Calculated properties

## gas-phase reaction Al(iPr-fmd)3 → Al(iPr-fmd)2 + iPr-fmd, iPr-fmd: N,N'-diisopropylformamidinato
ωB97M-V//PBE0-D3(BJ) results
remark: not checked against measurements
bond dissociation enthalpy at 298 K: 495.0 kJ/mol
reaction Gibbs energy, ΔrG, at T = 298 K and p = 1 bar: 418 kJ/mol
reaction Gibbs energy, ΔrG, at T = 500 K and p = 1 bar: 365 kJ/mol
reaction Gibbs energy, ΔrG, at T = 700 K and p = 1 bar: 313 kJ/mol

## bare Ge(001)-2×1 surface, reaction PH3(g) → PH2* + H* (dissociative adsorption; PH2 goes to the Ga atom and H to the Ge atom) at the two atoms of one dimer (bare Ge and bare Ga), in-plane supercell area 2.56 nm²
r²SCAN+rVV10 results
remark: this method missed its lab check on barriers
TS energy vs. separated reactants: 0.20 eV
reverse barrier: 1.29 eV

## α-quartz SiO2 in #154, B_Si-N_O pair, charge state +1, C1 symmetry
RPBE at r²SCAN's lattice results
interatomic distance d_B–O from the defect B, averaged over 2 adjacent O atoms: 1.342 Å
length of the defect's N-O bond: 1.354 Å

## non-crystalline In-Zn oxide of metal composition In:Zn = 1:3, O atom (bonded to 1 In and 4 Zn; 2.92 Å from the defect) at an O vacancy holding two H (charge 0; as two H on metals; the missing O was bonded to 1 In and 3 Zn; nearest metals Zn at 2.1 Å, Zn at 2.1 Å, Zn at 2.3 Å, In at 2.3 Å and Zn at 3.2 Å)
r2SCAN results
remark: not checked against measurements; a learned potential made the glass; with the core hole its sign may differ
initial-state contribution to the O 1s binding energy shift from the average over O atoms in the defect-free film: 0.43 eV
initial-state contribution to the O 1s binding energy shift, referenced to the same atom with no defect present: 0.10 eV

## Zr-alloyed CaTiO3 perovskite with 3 Zr on the Ti sublattice per 8 formula units, one special quasirandom structure, stress-free, space group P1, pseudo-cubic axes ordered a ≤ b ≤ c
PBEsol on r²SCAN+rVV10 geometries results
remark: not checked against measurements
average calcium Born charge along a: 2.39 e
average Z*bb(Ca): 2.44 e
average Born effective charge of Ca along the c axis: 2.45 e
average zirconium Born charge along a: 5.97 e
average Z*bb(Zr): 6.11 e
average Born effective charge of Zr along the c axis: 6.40 e

## bare W(110) surface, reaction SiMe2(nOct)(NMe2) → SiC11H26N* + CH3* (SiMe2(nOct)(NMe2) = (dimethylamino)dimethyl(octyl)silane), 1.48 nm² supercell, gas pressure 10 Pa
transition-state theory on optB88-vdW//r²SCAN+rVV10 results
remark: r2SCAN+rVV10 missed its lab check on sticking probabilities; crowded by its periodic images; with estimated vibrations
decadic logarithm of the rate coefficient in s⁻¹ for reaction out of the adsorbed state at 250 °C: 4.1

## B-Ta2O5 in C2/c, interstitial Fe
DD-RSH-CAM results
remark: a lower state may be missing; a further charge may be stable; this method missed its lab check
minimum stable charge state: 0.00 e

## BN in F-43m, interstitial Si, neutral
r²SCAN + T-matrix and Boltzmann transport results
remark: this method missed its lab check; rough, as it's largely extrapolated to long waves
phononic thermal conductivity at room temperature with 1 × 10²¹ defects per cubic centimetre: 65.1 W/(m K)

## free-standing slab model of the (011) surface of polar orthorhombic Pmn2_1 HfO2 containing 5 cation layers, indexed on a 3.4 × 5.1 × 3.8 Å cell, in-plane lattice relaxed, with areas as cut, bare, faces named by its polarization as cut
r²SCAN+rVV10 results
remark: not checked against measurements; the film left that phase as it relaxed, and what it became depends on the search; the k-mesh can miss a band edge
ionization energy I at the face with positive polarization charge: 6.90 eV
VBM depth below the vacuum level of the negative polar face: 6.90 eV
E_vac − E_CBM at the positive polar face: 2.71 eV
P− surface electron affinity: 2.71 eV
calculated band gap (counting any surface states): 4.19 eV

## gas-phase reaction RhCp(C2H4)(CO) → RhCp(C2H4) + CO
ωB97M-V//PBE0-D3(BJ) results
remark: not checked against measurements
bond dissociation enthalpy at 298 K: 189.0 kJ/mol
reaction Gibbs energy, ΔrG, at T = 298 K and p = 1 bar: 143 kJ/mol
reaction Gibbs energy, ΔrG, at T = 500 K and p = 1 bar: 112 kJ/mol
reaction Gibbs energy, ΔrG, at T = 700 K and p = 1 bar: 80 kJ/mol

## clean amorphous InGaZnO4 surface, I atom (bonded to 3 Zn of the surface) of reacted SiH2I2 (split into H2ISi (on O) and I (on Zn)), adsorbate coverage of 0.86 per nm²
PBEsol ΔSCF on r²SCAN+rVV10 geometries results
remark: its lab check passed, but had no case like this; one small patch, and a learned potential made the glass; other products may be lower
I 3d5/2 core-electron binding energy (CEBE) from the adsorbate-free substrate's vacuum level on a scale anchored to one measured line: 626.48 eV

## monoclinic ZrO2 in #14, Rh_Zr center, μ_tot(q = 0) = 1 μB, μ_tot(q = -1) = 0 μB
DD-r²SCAN results
configuration coordinate displacement ΔQ for the 0/-1 transition: 1.32 amu^½ Å
maximum atomic displacement between charge states 0 and -1: 0.10 Å

## CH2CCHC/Ru(0001)
rev-vdW-DF2 results
shortest C–Ru bond length between adsorbate and surface: 1.99 Å
maximum C–C bond distance in the adsorbate: 1.46 Å
internal C-H bond length of the adsorbate: 1.10 Å

## initially bare Si(100), with buckled dimers (p(2×2)), after adsorbing 10.2 F per nm², reaction HF(g) → F(surface) + 1/2 H2(g), 1.18 nm² cell
r²SCAN+rVV10 results
remark: this method missed its lab check on metals; a rebuilt layer, which a real surface needn't reach
mean differential reaction energy over the range from zero to this coverage: -1.86 eV

## P21/c monoclinic phase of ZrO2 with Lu dopants at 18.8% of cation sites and charge-neutralizing O vacancies at 4.69% of sites, 0 GPa, Zr26Lu6O61 quasirandom supercell, single configuration
r2SCAN results
remark: not checked against measurements; the monoclinic phase is strongly distorted
mean optical dielectric constant: 4.62

## TaN in #187, randomly distributed Cl_N substitutional defects, 11.8 defects per 100 lattice sites, i.e. 24% of the N sublattice
r²SCAN on PBEsol geometries results
remark: the lattice partly rebuilt itself on relaxing; a cell changed shape, which a film might not allow; not fully relaxed
Fermi-level DOS per atom: 0.32 states/(eV atom)

## SiF2/Ir(111)
rev-vdW-DF2 results
remark: this method missed its lab check on binding energies
harmonic Gibbs free energy of adsorption at 10 Pa and 200 °C: -1.85 eV
harmonic Gibbs free energy of adsorption at 10 Pa and 300 °C: -1.60 eV
harmonic Gibbs free energy of adsorption at 10 Pa and 400 °C: -1.34 eV

## ZnEt2 adsorbed on fluorinated bixbyite Y2O3(111), with 3.1 bridging F per nm², coverage 0.52 per nm², intact
ωB97M-V//r²SCAN+rVV10 results
remark: not checked against measurements
Ead (negative values indicate attraction to the surface): -1.37 eV

## B4 ZnO, In_Zn-Va_Zn pair, charge 0, spin 1/2, about C1 symmetry, nucleus: O with 4 Zn at 1.96 to 1.98 Å, 3.0 Å from the atom with the most spin
r²SCAN on HSE06 geometries results
remark: in a test radical the isotropic part was over 25% off the all-electron value
isotropic part of the ¹⁷O hyperfine tensor: -4.93 MHz
¹⁷O anisotropic hfi parameter (A∥ − a)/2: -7.56 MHz

## isolated Cu⁰–Rh⁰ atom pair, lowest electronic state found, head-on collision, vs. center-of-mass energy
scalar-relativistic Hartree-Fock results
remark: not checked against measurements
classical turning point at 1 eV: 2.073 Å
classical turning point at 3 eV: 1.872 Å
classical turning point at 10 eV: 1.601 Å
classical turning point at 30 eV: 1.331 Å
classical turning point at 100 eV: 1.057 Å
classical turning point at 300 eV: 0.823 Å

## the second transition state in the aqueous cleavage of the Si-F bond of Si(OSiH3)3-F (a cluster model of fluorinated SiO2) by water (helped by NH4⁺), 3 further explicit waters, etchant at 1 mol/L, associative path; at this point: H transfer
B3LYP-D4/C-PCM results
Si–F distance to the leaving group: 1.738 Å
magnitude of the unstable-mode frequency: 469 1/cm

## O vacancy near the interface of amorphous Al2O3 on single-layer MoS2, 1.5 Å into the amorphous Al2O3 from interface 1, total charge +1, reaction: H in the O vacancy → the vacancy + H on a nearby anion
r²SCAN+rVV10 + harmonic transition-state theory results
remark: one path at one site in one model; only H's modes are counted; no tunnelling; not checked against measurements
forward-rate isotope ratio, H over D, at T = 125 °C: 1.7
forward-rate isotope ratio, H over D, at T = 400 °C: 1.5
ratio of reverse rate constants for H and D, kr(H)/kr(D), at 125 °C: 4.1
ratio of reverse rate constants for H and D, kr(H)/kr(D), at 400 °C: 2.5

## gas-phase dissociative electron attachment e⁻ + ZnCl(StBu) → Zn(StBu) + Cl⁻
r²SCAN-D4//ωB97X-D3(BJ) results
remark: not checked against measurements
thermochemical threshold Eth(0 K): 0.91 eV

## bare Cu(111), surface Cu atom (bonded to 9 Cu, and to B of the adsorbate; 0.1 Å above the adsorbate-free surface's top heavy atom; one of 3 alike) beside reacted BBr3 (split into BBr2 (on Cu) and Br (on Cu)), coverage 1.14 per nm²
r²SCAN ΔSCF on r²SCAN+rVV10 geometries results
remark: its lab check passed, but had no case like this; other products may be lower
Cu 2p3/2 BE (vs. EF, one-point calibration to experiment): 932.83 eV
copper 2p3/2 core-electron binding energy shift (ΔCEBE) from the same level in the substrate: 0.03 eV
Cu 2p3/2 initial-state shift vs. the substrate line: 0.07 eV
final-state (screening) contribution to the Cu 2p3/2 binding energy shift from the substrate line: -0.04 eV